{"formula": "TiRh4", "sg": "I4/mmm", "xc": "PBEsol", "formation energy [eV per atom]": -0.27}
{"formula": "Ti2AuNi3Al2", "sg": "No. 115", "xc": "LDA", "formation energy [eV per atom]": -0.59}
{"formula": "NbCuZn", "sg": "No. 63", "xc": "BEEF-vdW", "formation energy [eV per atom]": 0.08}
{"formula": "Ca2PtO4", "sg": "No. 65", "xc": "PBEsol", "formation energy [eV per atom]": -2.09}